First-principles data

Crystal, Symmetry, System, Method, Surface energy σ [J m⁻²]
Pb₅SSe₃Te(100) surface, I4mm, 4.3 Å film, HSE06, 0.2